Simulation summary

At the a collision-limit estimate on PBE0-D3(BJ) level, the gas-phase reaction HfBr(NMe2)3 → Hf(NMe2)3 + Br (remark: not checked against measurements) shows a log10(k∞,max/s⁻¹) at 200 °C of -35.2, a log10(k∞,max/s⁻¹) at 300 °C of -26.1 and a log10(k∞,max/s⁻¹) at 400 °C of -19.7.